DFT results

Crystal; Space group; Functional; Energy of formation [eV per atom]
Be2IrTi; Fm-3m; r2SCAN; -0.60